According to r²SCAN, BaGeF (space group R-3m, No. 166) has a cell parameter a of 4.280 Å, a c of 27.21 Å, a density ρ of 5.285 g cm⁻³ and an avg. NN distance rNN of 2.658 Å.
At the GGA-PBEsol level, BaCdO2 (space group R-3m, No. 166) shows a conduction-band effective mass of 0.27 mₑ.
At the LDA level, Mn6Zn2CN (space group Fm-3m, No. 225) shows a heat of formation of -0.2 eV per atom.
At the HSE06 level, Pd2AuSn2 (space group C2/m, No. 12) shows an atomic volume of 20 A^3/atom.
According to PET-OMAD-S (machine-learned potential), Hg2ZnSeTe2 (space group Imm2, No. 44) ([100] axis strained uniaxially by -1.2%) has a softest optical mode frequency at q = 0 (negative if unstable) of 14.87 cm-1.
According to HSE06+BSE, YGaF6 (space group Fm-3m, No. 225) has an EB of the lowest-lying direct exciton of 2.206 eV, an E_opt (first bright exciton) of 7.413 eV and a refractive index at 589 nm including excitonic effects of 1.486.
According to M11, Mg2Ge2PBi3 (space group C2) (+4.5% shear strain between [001] and [010]) (remark: doubtful) has a theoretical Eg^dir of 3.823 eV.
At the GGA-PBEsol level, KCd2InSe4 (space group I-42m, No. 121) (+3% (001) biaxial strain) (remark: doubtful: it relaxed to a cell whose proportions differ from the given one's by over 8%) shows a strain energy of 1.768 meV atom⁻¹ and a direction-averaged in-plane stress σip (positive for tension) of 0.307 GPa.
At the LDA level, CsMgBiBr6 (space group P312, No. 149) shows an atomic volume of 37 A^3/atom.
According to DD-RSH-CAM, cassiterite (SnO2) (-3% strain along the [001] axis, no transverse cell relaxation) has a theoretical bandgap of 4.6 eV. Measurements on unstrained SnO2 (P42/mnm) find a band gap of 3.6 eV (0 K).
According to HSE06, Zn3Sn2SiP6 (space group C2, No. 5) has a conduction-band effective mass of 0.19 mₑ.
According to LDA, Ca2Al2Se5 (space group P-3m1) (+1.5% biaxial strain in the (0001) plane) (remark: without LO-TO splitting) has a highest phonon wavenumber at q = 0 (without LO–TO splitting) of 465 cm-1.